| Crystal | System | Method | Remark | N 1s BE (vs. E_vac of the adsorbate-free surface, one-point calibration to experiment) [eV] |
|---|---|---|---|---|
| bare MgO(100) | N atom (bonded to 2 C and Si, and to Mg of the surface; one of 2 alike) of intact adsorbed SiMe2(NMe2)2, coverage 0.71 per nm² | PBEsol ΔSCF on r2SCAN+rVV10 geometries | its lab check passed, but had no case like this | 404.07 |